r²SCAN with half a core hole gives an O atom (of a hydroxyl; neighbours Zn at 1.91 Å (which has 3 O), Ga at 1.95 Å (4 O); H at 0.972 Å; 0.97 Å from the defect) at interstitial H (charge +1; as a hydroxyl; nearest metals Zn at 2.4 Å, Ga at 2.5 Å, Zn at 2.7 Å, Zn at 3.3 Å and Zn at 3.3 Å) in low-density non-crystalline InGaZnO₄ (mass density 4.75 g/cm³) (convolved with a 1 eV broadening function, energies calibrated on the observed peak of ZnO) (remark: such values missed their lab check; a learned potential made the glass; includes a lasting rearrangement of the glass) an O K-edge absorption onset at a cross section of 0.25 Mb of 533.98 eV, an absorption-weighted mean photon energy ⟨E⟩ at the O K edge from 528 to 548 eV of 540.17 eV, an oxygen K-edge absorption peak energy (1st of 2 peaks) of 537.7 eV and an energy of the 2nd of 2 maxima in the oxygen K-edge X-ray absorption spectrum of 544.5 eV. LAK with a full core hole on r²SCAN geometries gives an O atom (neighbours In at 2.03 Å (which has 5 O), In at 2.12 Å (5 O), In at 2.17 Å (5 O); 2.7 Å from the defect) at an O vacancy (charge 0; the missing O was bonded to 3 In; nearest metals In at 1.7 Å, In at 2.1 Å, In at 2.5 Å, In at 3.1 Å and In at 3.1 Å) in amorphous 4:1:1 indium-gallium-zinc oxide (convolved with a 1 eV broadening function, energies calibrated on the observed peak of ZnO) (remark: such values missed their lab check; a learned potential made the glass; it may ionize in a larger cell) an O K-edge absorption onset at a cross section of 0.25 Mb of 530.87 eV, an absorption-weighted mean photon energy ⟨E⟩ at the O K edge from 528 to 548 eV of 538.32 eV, an oxygen K-edge absorption peak energy (1st of 4 peaks) of 532.6 eV, an energy of the 2nd of 4 maxima in the oxygen K-edge X-ray absorption spectrum of 535.9 eV, an O K-edge XANES peak position (peak 3 of 4) of 538.1 eV and an O K-edge XANES peak energy (peak 4 of 4) of 545.5 eV. r²SCAN with half a core hole gives an O atom (neighbours Ga at 1.85 Å (which has 4 O), Ga at 1.86 Å (4 O), Zn at 2.01 Å (4 O)) in amorphous In-Ga-Zn oxide (In:Ga:Zn = 2:3:1) (defect-free, quenched sample 5, 1 eV broadening, energy scale calibrated to ZnO's measured peak) (remark: such values missed their lab check; a learned potential made the glass) an O K-edge absorption onset at a cross section of 0.25 Mb of 532.55 eV, an absorption-weighted mean photon energy ⟨E⟩ at the O K edge from 528 to 548 eV of 539.14 eV, an oxygen K-edge absorption peak energy (1st of 3 peaks) of 535.8 eV, an energy of the 2nd of 3 maxima in the oxygen K-edge X-ray absorption spectrum of 537.4 eV and an O K-edge XANES peak position (peak 3 of 3) of 547.0 eV. r²SCAN with a full core hole gives an O atom (neighbours Ga at 1.87 Å (which has 4 O), Ga at 1.92 Å (4 O), Ga at 1.92 Å (4 O); 2.08 Å from the defect) at an O vacancy (charge +2; the missing O was bonded to 4 Ga; nearest metals Ga at 2.0 Å, Ga at 2.1 Å, Ga at 2.3 Å, Ga at 2.4 Å and Ga at 3.6 Å) in amorphous Ga-Zn-O with Ga:Zn = 5:1 (convolved with a 1 eV broadening function, energies calibrated on the observed peak of ZnO) (remark: such values missed their lab check; a learned potential made the glass) an O K-edge absorption onset at a cross section of 0.25 Mb of 533.04 eV, an absorption-weighted mean photon energy ⟨E⟩ at the O K edge from 528 to 548 eV of 538.51 eV and a photon energy hν of the single maximum in the O K-edge photoabsorption cross-section of 534.8 eV. LAK with a full core hole on r²SCAN geometries predicts that an O atom (neighbours Zn at 2.02 Å (which has 5 O), In at 2.03 Å (5 O), In at 2.05 Å (6 O)) in amorphous 5:1:3 indium-gallium-zinc oxide (defect-free quenched configuration #5, spectral broadening 1 eV, measured ZnO peak used as the energy calibration standard) (remark: such values missed their lab check; a learned potential made the glass) has an O K-edge absorption onset at a cross section of 0.25 Mb of 531.29 eV, an absorption-weighted mean photon energy ⟨E⟩ at the O K edge from 528 to 548 eV of 538.22 eV, an oxygen K-edge absorption peak energy (1st of 3 peaks) of 532.8 eV, an energy of the 2nd of 3 maxima in the oxygen K-edge X-ray absorption spectrum of 536.3 eV and an O K-edge XANES peak position (peak 3 of 3) of 539.7 eV. LAK with a full core hole on r²SCAN geometries gives an O atom (neighbours Ga at 1.89 Å (which has 6 O), In at 2.23 Å (6 O), In at 2.26 Å (6 O), In at 2.28 Å (4 O); 3.51 Å from the defect) at an O vacancy (charge 0; the missing O was bonded to 2 In and 2 Ga; nearest metals In at 1.7 Å, Ga at 1.7 Å, In at 2.1 Å, Ga at 2.9 Å and Ga at 3.6 Å) in amorphous In-Ga-O with In:Ga = 2:1 (convolved with a 1 eV broadening function, energies calibrated on the observed peak of ZnO) (remark: such values missed their lab check; a learned potential made the glass; includes a lasting rearrangement of the glass) an O K-edge absorption onset at a cross section of 0.25 Mb of 531.74 eV, an absorption-weighted mean photon energy ⟨E⟩ at the O K edge from 528 to 548 eV of 538.41 eV, an oxygen K-edge absorption peak energy (1st of 3 peaks) of 533.9 eV, an energy of the 2nd of 3 maxima in the oxygen K-edge X-ray absorption spectrum of 537.8 eV and an O K-edge XANES peak position (peak 3 of 3) of 539.7 eV. r²SCAN with half a core hole gives an O atom (of a hydroxyl; neighbours Ga at 1.90 Å (which has 4 O), Ga at 1.94 Å (4 O); H at 0.979 Å; 0.98 Å from the defect) at interstitial H (charge +1; as a hydroxyl; nearest metals Ga at 2.4 Å, Ga at 2.4 Å, Ga at 3.0 Å, Ga at 3.1 Å and In at 3.4 Å) in amorphous In-Ga-O with In:Ga = 1:2 (convolved with a 1 eV broadening function, energies calibrated on the observed peak of ZnO) (remark: such values missed their lab check; a learned potential made the glass) an O K-edge absorption onset at a cross section of 0.25 Mb of 534.76 eV, an absorption-weighted mean photon energy ⟨E⟩ at the O K edge from 528 to 548 eV of 540.33 eV, an oxygen K-edge absorption peak energy (1st of 3 peaks) of 538.0 eV, an energy of the 2nd of 3 maxima in the oxygen K-edge X-ray absorption spectrum of 540.6 eV and an O K-edge XANES peak position (peak 3 of 3) of 543.7 eV. r²SCAN with a full core hole gives an O atom (neighbours Ga at 1.85 Å (which has 4 O), Ga at 1.87 Å (4 O), In at 2.05 Å (5 O)) in amorphous 2:2:1 indium-gallium-zinc oxide (defect-free quenched configuration #8, spectral broadening 1 eV, measured ZnO peak used as the energy calibration standard) (remark: such values missed their lab check; a learned potential made the glass) an O K-edge absorption onset at a cross section of 0.25 Mb of 532.23 eV, an absorption-weighted mean photon energy ⟨E⟩ at the O K edge from 528 to 548 eV of 539.18 eV, an oxygen K-edge absorption peak energy (1st of 3 peaks) of 534.0 eV, an energy of the 2nd of 3 maxima in the oxygen K-edge X-ray absorption spectrum of 537.6 eV and an O K-edge XANES peak position (peak 3 of 3) of 547.2 eV. r²SCAN with a full core hole gives the O atom (of those within 4 Å) whose 1s level changes most at an O vacancy (charge +2) in amorphous 1:2:1 indium-gallium-zinc oxide (remark: such values missed their lab check; a learned potential made the glass; some sites aren't minima in HSE06; some sites include a lasting rearrangement of the glass) a mean O K-edge NEXAFS onset of the 3 sites having 3 Ga as bonded neighbours (threshold of 0.25 Mb, spectra broadened by 1 eV and calibrated to the experimental peak of ZnO) of 532.38 eV, a mean O K-edge onset energy of the 3 sites coordinated by 2 In and 1 Ga (at a cross section of 0.25 Mb, 1 eV broadening, aligned to the experimental ZnO peak) of 531.56 eV, a mean O K-edge onset energy of the 3 sites coordinated by 1 In and 2 Ga (at a cross section of 0.25 Mb, 1 eV broadening, aligned to the experimental ZnO peak) of 532.07 eV, a ⟨E_onset⟩ of the O K edge (mean of 4 sites coordinated to 1 In + 2 Ga + 1 Zn, σ_abs = 0.25 Mb, broadening 1 eV, aligned to exp. ZnO peak) of 532.19 eV, a spectral center of mass of the oxygen K-edge XAS within 528–548 eV, after 1 eV broadening and alignment to the measured ZnO peak, mean over 34 sites of 538.52 eV and a lowest of 34 site-resolved oxygen K-edge absorption centroids (taken from 528 to 548 eV, spectra broadened by 1 eV and calibrated to the experimental ZnO peak) of 538.15 eV. r²SCAN with half a core hole predicts that an O atom (neighbours Zn at 2.04 Å (which has 4 O), Zn at 2.12 Å (5 O), In at 2.14 Å (6 O), In at 2.17 Å (5 O)) in amorphous In-Zn-O with In:Zn = 1:3 (defect-free quenched configuration #5, spectral broadening 1 eV, measured ZnO peak used as the energy calibration standard) (remark: such values missed their lab check; a learned potential made the glass) has an O K-edge absorption onset at a cross section of 0.25 Mb of 531.38 eV, an absorption-weighted mean photon energy ⟨E⟩ at the O K edge from 528 to 548 eV of 538.25 eV, an oxygen K-edge absorption peak energy (1st of 3 peaks) of 533.7 eV, an energy of the 2nd of 3 maxima in the oxygen K-edge X-ray absorption spectrum of 538.3 eV and an O K-edge XANES peak position (peak 3 of 3) of 539.8 eV. r²SCAN with half a core hole gives a random O atom in amorphous 3:1:1 indium-gallium-zinc oxide (non-defective) (remark: such values missed their lab check; a learned potential made the glass) a 64-site average of the O K-shell photoabsorption threshold Eth (0.25 Mb crossing, 1 eV smearing, calibrated to the experimental ZnO peak position) of 531.72 eV, a photon energy at which the O K-edge absorption cross-section rises to 0.25 Mb (lowest of 64 sites, 1 eV broadening, calibrated on the experimental ZnO peak) of 530.55 eV, a photon energy at which the O K-edge absorption cross-section rises to 0.25 Mb (highest of 64 sites, 1 eV broadening, calibrated on the experimental ZnO peak) of 533.06 eV, a 1σ dispersion in the onset position of the oxygen K absorption edge over 64 sites of 0.46 eV, a mean O K-edge onset energy of the 15 sites coordinated by 2 In and 1 Ga (at a cross section of 0.25 Mb, 1 eV broadening, aligned to the experimental ZnO peak) of 531.83 eV and a ⟨E_onset⟩ of the O K edge (mean of 7 sites coordinated to 2 In + 1 Ga + 1 Zn, σ_abs = 0.25 Mb, broadening 1 eV, aligned to exp. ZnO peak) of 531.98 eV. r²SCAN with a full core hole gives an O atom (neighbours In at 2.01 Å (which has 5 O), In at 2.08 Å (5 O), In at 2.09 Å (5 O); 2.44 Å from the defect) at an O vacancy (charge +2; the missing O was bonded to 3 In; nearest metals In at 2.1 Å, In at 2.2 Å, In at 2.4 Å, In at 2.8 Å and In at 3.3 Å) in In₂O₃ (amorphous) (convolved with a 1 eV broadening function, energies calibrated on the observed peak of ZnO) (remark: such values missed their lab check; a learned potential made the glass) an O K-edge absorption onset at a cross section of 0.25 Mb of 531.10 eV, an absorption-weighted mean photon energy ⟨E⟩ at the O K edge from 528 to 548 eV of 538.22 eV, an oxygen K-edge absorption peak energy (1st of 4 peaks) of 532.4 eV, an energy of the 2nd of 4 maxima in the oxygen K-edge X-ray absorption spectrum of 536.0 eV, an O K-edge XANES peak position (peak 3 of 4) of 541.3 eV and an O K-edge XANES peak energy (peak 4 of 4) of 545.5 eV. r²SCAN with half a core hole gives the O atom (of those within 4 Å) whose 1s level changes most at an O vacancy (charge +2) in amorphous In-Ga-O with In:Ga = 1:1 (remark: such values missed their lab check; a learned potential made the glass; some sites aren't minima in HSE06; some sites include a lasting rearrangement of the glass) a mean O K-edge NEXAFS onset of the 3 sites having 3 In as bonded neighbours (threshold of 0.25 Mb, spectra broadened by 1 eV and calibrated to the experimental peak of ZnO) of 531.01 eV, a mean O K-edge onset energy of the 9 sites coordinated by 3 In and 1 Ga (at a cross section of 0.25 Mb, 1 eV broadening, aligned to the experimental ZnO peak) of 531.65 eV, a mean O K-edge NEXAFS onset of the 3 sites having 4 In as bonded neighbours (threshold of 0.25 Mb, spectra broadened by 1 eV and calibrated to the experimental peak of ZnO) of 531.45 eV, a mean O K-edge onset energy of the 9 sites coordinated by 1 In and 2 Ga (at a cross section of 0.25 Mb, 1 eV broadening, aligned to the experimental ZnO peak) of 532.20 eV, a spectral center of mass of the oxygen K-edge XAS within 528–548 eV, after 1 eV broadening and alignment to the measured ZnO peak, mean over 38 sites of 538.70 eV and a lowest of 38 site-resolved oxygen K-edge absorption centroids (taken from 528 to 548 eV, spectra broadened by 1 eV and calibrated to the experimental ZnO peak) of 537.87 eV. r²SCAN with half a core hole predicts that an O atom (of a hydroxyl; neighbours In at 2.12 Å (which has 6 O), In at 2.12 Å (6 O); H at 0.966 Å; 0.97 Å from the defect) at interstitial H (charge +1; as a hydroxyl; nearest metals In at 2.5 Å, In at 2.5 Å, Ga at 2.5 Å, Ga at 2.5 Å and In at 2.9 Å) in amorphous In-Ga-Zn oxide (In:Ga:Zn = 2:1:1) (1 eV broadening, energy scale calibrated to ZnO's measured peak) (remark: such values missed their lab check; a learned potential made the glass) has an O K-edge absorption onset at a cross section of 0.25 Mb of 534.00 eV, an absorption-weighted mean photon energy ⟨E⟩ at the O K edge from 528 to 548 eV of 540.00 eV, an oxygen K-edge absorption peak energy (1st of 2 peaks) of 536.5 eV and an energy of the 2nd of 2 maxima in the oxygen K-edge X-ray absorption spectrum of 541.1 eV. LAK with a full core hole on r²SCAN geometries gives an O atom (neighbours In at 2.09 Å (which has 5 O), In at 2.19 Å (5 O), In at 2.25 Å (6 O)) in amorphous In-Zn-O with In:Zn = 5:1 (defect-free quenched configuration #5, spectral broadening 1 eV, measured ZnO peak used as the energy calibration standard) (remark: such values missed their lab check; a learned potential made the glass) an O K-edge absorption onset at a cross section of 0.25 Mb of 530.97 eV, an absorption-weighted mean photon energy ⟨E⟩ at the O K edge from 528 to 548 eV of 537.76 eV, an oxygen K-edge absorption peak energy (1st of 4 peaks) of 532.7 eV, an energy of the 2nd of 4 maxima in the oxygen K-edge X-ray absorption spectrum of 534.8 eV, an O K-edge XANES peak position (peak 3 of 4) of 538.9 eV and an O K-edge XANES peak energy (peak 4 of 4) of 543.6 eV. r²SCAN with half a core hole gives an O atom (neighbours Zn at 1.89 Å (which has 3 O), Zn at 1.96 Å (4 O), Zn at 2.00 Å (4 O), Zn at 2.10 Å (4 O); 2.46 Å from the defect) at an O vacancy (charge +2; the missing O was bonded to 1 In, 1 Ga and 2 Zn; nearest metals Ga at 1.9 Å, Zn at 2.3 Å, Zn at 2.3 Å, In at 2.8 Å and Zn at 3.4 Å) in amorphous 1:3:2 indium-gallium-zinc oxide (convolved with a 1 eV broadening function, energies calibrated on the observed peak of ZnO) (remark: such values missed their lab check; a learned potential made the glass) an O K-edge absorption onset at a cross section of 0.25 Mb of 531.94 eV, an absorption-weighted mean photon energy ⟨E⟩ at the O K edge from 528 to 548 eV of 538.88 eV, an oxygen K-edge absorption peak energy (1st of 3 peaks) of 534.3 eV, an energy of the 2nd of 3 maxima in the oxygen K-edge X-ray absorption spectrum of 536.8 eV and an O K-edge XANES peak position (peak 3 of 3) of 546.4 eV. r²SCAN with half a core hole gives the mean spectrum of 56 random O atoms in amorphous In-Zn oxide (In:Zn = 1:1) (defect-free, 1 eV broadening, energy scale calibrated to ZnO's measured peak) (remark: such values missed their lab check; a learned potential made the glass) an O K-edge absorption onset at a cross section of 0.25 Mb of 531.38 eV, an absorption-weighted mean photon energy ⟨E⟩ at the O K edge from 528 to 548 eV of 538.46 eV, an oxygen K-edge absorption peak energy (1st of 2 peaks) of 533.8 eV and an energy of the 2nd of 2 maxima in the oxygen K-edge X-ray absorption spectrum of 537.8 eV. r²SCAN with a full core hole predicts that an O atom (neighbours Zn at 1.93 Å (which has 3 O), Zn at 1.94 Å (4 O), Zn at 1.95 Å (4 O), Zn at 2.15 Å (4 O)) in amorphous Ga-Zn-O with Ga:Zn = 1:5 (defect-free quenched configuration #5, spectral broadening 1 eV, measured ZnO peak used as the energy calibration standard) (remark: such values missed their lab check; a learned potential made the glass) has an O K-edge absorption onset at a cross section of 0.25 Mb of 531.87 eV, an absorption-weighted mean photon energy ⟨E⟩ at the O K edge from 528 to 548 eV of 538.84 eV, an oxygen K-edge absorption peak energy (1st of 3 peaks) of 534.2 eV, an energy of the 2nd of 3 maxima in the oxygen K-edge X-ray absorption spectrum of 537.3 eV and an O K-edge XANES peak position (peak 3 of 3) of 542.9 eV. LAK with a full core hole on r²SCAN geometries predicts that the O atom (of those within 4 Å) whose 1s level changes most at an O vacancy (charge +2) in amorphous In-Ga-Zn oxide (In:Ga:Zn = 1:1:4) (remark: such values missed their lab check; a learned potential made the glass; some sites include a lasting rearrangement of the glass) has a 24-site average of the O K-shell photoabsorption threshold Eth (0.25 Mb crossing, 1 eV smearing, calibrated to the experimental ZnO peak position) of 531.83 eV, a photon energy at which the O K-edge absorption cross-section rises to 0.25 Mb (lowest of 24 sites, 1 eV broadening, calibrated on the experimental ZnO peak) of 531.12 eV, a photon energy at which the O K-edge absorption cross-section rises to 0.25 Mb (highest of 24 sites, 1 eV broadening, calibrated on the experimental ZnO peak) of 533.03 eV, a 1σ dispersion in the onset position of the oxygen K absorption edge over 24 sites of 0.51 eV, a mean O K-edge onset energy of the 4 sites coordinated by 1 Ga and 3 Zn (at a cross section of 0.25 Mb, 1 eV broadening, aligned to the experimental ZnO peak) of 532.15 eV and a ⟨E_onset⟩ of the O K edge (mean of 5 sites coordinated to 1 In + 1 Ga + 1 Zn, σ_abs = 0.25 Mb, broadening 1 eV, aligned to exp. ZnO peak) of 531.60 eV. r²SCAN with a full core hole gives an O atom (neighbours Ga at 1.86 Å (which has 4 O), Ga at 1.88 Å (4 O), Ga at 1.99 Å (5 O)) in amorphous Ga-Zn-O with Ga:Zn = 1:1 (defect-free quenched configuration #6, spectral broadening 1 eV, measured ZnO peak used as the energy calibration standard) (remark: such values missed their lab check; a learned potential made the glass) an O K-edge absorption onset at a cross section of 0.25 Mb of 532.95 eV, an absorption-weighted mean photon energy ⟨E⟩ at the O K edge from 528 to 548 eV of 538.63 eV and a photon energy hν of the single maximum in the O K-edge photoabsorption cross-section of 535.3 eV. r²SCAN with a full core hole gives an O atom (neighbours Ga at 1.85 Å (which has 4 O), In at 2.12 Å (5 O), In at 2.14 Å (7 O)) in amorphous In-Ga-O with In:Ga = 3:1 (defect-free quenched configuration #5, spectral broadening 1 eV, measured ZnO peak used as the energy calibration standard) (remark: such values missed their lab check; a learned potential made the glass) an O K-edge absorption onset at a cross section of 0.25 Mb of 531.96 eV, an absorption-weighted mean photon energy ⟨E⟩ at the O K edge from 528 to 548 eV of 538.58 eV, an oxygen K-edge absorption peak energy (1st of 3 peaks) of 533.5 eV, an energy of the 2nd of 3 maxima in the oxygen K-edge X-ray absorption spectrum of 536.4 eV and an O K-edge XANES peak position (peak 3 of 3) of 540.4 eV. r²SCAN with half a core hole predicts that a random O atom in amorphous 1:4:1 indium-gallium-zinc oxide (non-defective) (remark: such values missed their lab check; a learned potential made the glass) has a 64-site average of the O K-shell photoabsorption threshold Eth (0.25 Mb crossing, 1 eV smearing, calibrated to the experimental ZnO peak position) of 532.52 eV, a photon energy at which the O K-edge absorption cross-section rises to 0.25 Mb (lowest of 64 sites, 1 eV broadening, calibrated on the experimental ZnO peak) of 531.29 eV, a photon energy at which the O K-edge absorption cross-section rises to 0.25 Mb (highest of 64 sites, 1 eV broadening, calibrated on the experimental ZnO peak) of 533.57 eV, a 1σ dispersion in the onset position of the oxygen K absorption edge over 64 sites of 0.47 eV, a mean O K-edge onset energy of the 12 sites coordinated by 2 Ga and 1 Zn (at a cross section of 0.25 Mb, 1 eV broadening, aligned to the experimental ZnO peak) of 532.68 eV and a mean O K-edge NEXAFS onset of the 14 sites having 3 Ga as bonded neighbours (threshold of 0.25 Mb, spectra broadened by 1 eV and calibrated to the experimental peak of ZnO) of 532.86 eV. r²SCAN with half a core hole gives an O atom (neighbours Ga at 1.91 Å (which has 5 O), Zn at 1.97 Å (4 O), Ga at 1.98 Å (4 O), In at 2.23 Å (6 O); 2.34 Å from the defect) at an O vacancy (charge 0; the missing O was bonded to 1 In, 2 Ga and 1 Zn; nearest metals In at 1.6 Å, Ga at 1.6 Å, Ga at 2.7 Å, Zn at 3.1 Å and Ga at 3.2 Å) in amorphous In-Ga-Zn oxide (In:Ga:Zn = 3:2:1) (1 eV broadening, energy scale calibrated to ZnO's measured peak) (remark: such values missed their lab check; a learned potential made the glass; the structure isn't a minimum in HSE06) an O K-edge absorption onset at a cross section of 0.25 Mb of 532.36 eV, an absorption-weighted mean photon energy ⟨E⟩ at the O K edge from 528 to 548 eV of 539.08 eV, an oxygen K-edge absorption peak energy (1st of 2 peaks) of 534.9 eV and an energy of the 2nd of 2 maxima in the oxygen K-edge X-ray absorption spectrum of 540.6 eV. r²SCAN with half a core hole predicts that an O atom (neighbours In at 2.11 Å (which has 5 O), In at 2.16 Å (5 O), In at 2.19 Å (6 O), Zn at 2.19 Å (5 O)) in amorphous 5:1:6 indium-gallium-zinc oxide (defect-free quenched configuration #5, spectral broadening 1 eV, measured ZnO peak used as the energy calibration standard) (remark: such values missed their lab check; a learned potential made the glass) has an O K-edge absorption onset at a cross section of 0.25 Mb of 531.68 eV, an absorption-weighted mean photon energy ⟨E⟩ at the O K edge from 528 to 548 eV of 538.32 eV, an oxygen K-edge absorption peak energy (1st of 2 peaks) of 533.8 eV and an energy of the 2nd of 2 maxima in the oxygen K-edge X-ray absorption spectrum of 537.7 eV.